Calculated properties

| Compound | Space group | System | Method | Remark | Result |
|---|---|---|---|---|---|
| Ti3Cu | Pm-3n | neutral C interstitial, 32-atom cell | r2SCAN+rVV10 | - | density of states within about 0.4 eV of the Fermi level 1.027 states/eV per atom |
| Sr3Nb2O7 | I4/mmm | Ta substituting for Nb, 1 in 4 | r2SCAN+D3(BJ)-ATM | - | density of states within about 0.4 eV of the Fermi level 0.231 states/eV per atom |
| ordered Hf0.5Zr0.5Nb2Al4 | P4/mmm | - | revTPSS | - | density of states within about 0.4 eV of the Fermi level 0.436 states/eV per atom |
| W2RhAl5 | P4/mmm | - | MS-PBEl | - | density of states within about 0.4 eV of the Fermi level 0.588 states/eV per atom |
| Ti3Zn2N | P4132 | neutral H_i, 24-atom cell | MS0 | - | density of states within about 0.4 eV of the Fermi level 0.808 states/eV per atom |
| Ag3In4Sn | P3m1 | Pb_Sn, 1 in 4 | mBEEF | doubtful: the cells may differ in a second way, such as a distortion that only some of them made, so their differences needn't come from the stated change | density of states within about 0.4 eV of the Fermi level 0.369 states/eV per atom |
| SrCo2Ga3 | Cmcm | - | optB88-vdW | - | density of states within about 0.4 eV of the Fermi level 0.732 states/eV per atom |
| ScIrSn | P4/nmm | Ti substituting for Sc, 1 in 8 | r²SCAN | doubtful: the average over energy may be far from the value at the Fermi level itself, and can even change the other way | density of states within about 0.4 eV of the Fermi level 0.420 states/eV per atom |
| Y8Si5As | I-4 | neutral Va_Y (site 1 of 2), 28-atom cell | OFR2 | - | density of states within about 0.4 eV of the Fermi level 0.374 states/eV per atom |
| BiRu3O6 | R3 | neutral Va_O (4-fold site), 30-atom cell | HSE06 | - | density of states within about 0.4 eV of the Fermi level 0.392 states/eV per atom |
| Hf6Nb12Al11Hg | Amm2 | - | HSEsol | - | density of states within about 0.4 eV of the Fermi level 0.529 states/eV per atom |
| La2Cu2P3 | P-1 | neutral Cu vacancy (5-fold site), 28-atom cell | PBEsol | - | density of states within about 0.4 eV of the Fermi level 0.368 states/eV per atom |
| La3Ru2 | R-3c | - | HISS | - | density of states within about 0.4 eV of the Fermi level 0.414 states/eV per atom |
| Pd6Sb2P | P31m | - | PBEsol | - | density of states within about 0.4 eV of the Fermi level 0.544 states/eV per atom |
| La2Pt8P | Cm | neutral Va_La, 33-atom cell | PBEsol | - | density of states within about 0.4 eV of the Fermi level 0.469 states/eV per atom |
| Hf2TiCN2 | P-3m1 | neutral Va_Ti, 24-atom cell | optB88-vdW | - | density of states within about 0.4 eV of the Fermi level 0.210 states/eV per atom |
| molybdenum phosphide | P-6m2 | F_P, 12.5% F | PBEsol | - | density of states within about 0.4 eV of the Fermi level 0.447 states/eV per atom |
| Au4Ag3Bi | Pmma | neutral Au_Ag (site 1 of 3), 32-atom cell | r2SCAN+SOC | doubtful | density of states within about 0.4 eV of the Fermi level 0.277 states/eV per atom |
| Pt3Ag | C2/m | neutral O_i, 36-atom cell | r²SCAN | - | density of states within about 0.4 eV of the Fermi level 0.940 states/eV per atom |
| V3WMo4 | P4/mmm | neutral Va_V (site 2 of 3), 32-atom cell | r²SCAN | - | density of states within about 0.4 eV of the Fermi level 0.727 states/eV per atom |
| Ni3GeSi2 | P21/m | - | TM | - | density of states within about 0.4 eV of the Fermi level 0.315 states/eV per atom |
| YRhZn | P31m | neutral Zn-on-Y antisite, 27-atom cell | r²SCAN | - | density of states within about 0.4 eV of the Fermi level 0.462 states/eV per atom |
| VRh3 | Pm-3m | - | HSE06 | - | density of states within about 0.4 eV of the Fermi level 0.437 states/eV per atom |
| La7Bi2SbN2 | I4/mmm | neutral La vacancy (site 3 of 3), 24-atom cell | HSE06 | - | density of states within about 0.4 eV of the Fermi level 0.571 states/eV per atom |
| Mn4GeS8 | R-3m | neutral Va_S (3-fold site), 26-atom cell | r²SCAN | - | density of states within about 0.4 eV of the Fermi level 0.299 states/eV per atom; spin polarisation near the Fermi level 85.79 %; net spin moment of the cell 30.03 μB; largest spin moment on one atom 4.212 μB |
| MgIn2ZnSn2 | Ibam | - | vdW-DF3-opt1 | - | density of states within about 0.4 eV of the Fermi level 0.398 states/eV per atom |
| YB4 | P4/mbm | P substituting for B (site 1 of 3), 1 in 32 | LDA | - | density of states within about 0.4 eV of the Fermi level 0.132 states/eV per atom |
| Ni7RhPd2 | C2 | - | HSE06 | - | density of states within about 0.4 eV of the Fermi level 0.348 states/eV per atom; spin polarisation near the Fermi level -32.29 %; largest spin moment on one atom 1.205 μB |
| Nb3Si2 | P4/mbm | Ta substituting for Nb (6-fold site), 1 in 18 | HSE12s | - | density of states within about 0.4 eV of the Fermi level 0.445 states/eV per atom |
| Au2CuIn2Sn | P-4m2 | Al_In (4-fold site), 1 in 8 | r2SCAN+SOC | - | density of states within about 0.4 eV of the Fermi level 0.357 states/eV per atom |
| Hf2Zr3TiN6 | C2/m | Ta substituting for Hf, 1 in 6 | r²SCAN | - | density of states within about 0.4 eV of the Fermi level 0.362 states/eV per atom |
| Ba3Au | Cmcm | neutral H_i, 24-atom cell | r²SCAN | - | density of states within about 0.4 eV of the Fermi level 1.085 states/eV per atom |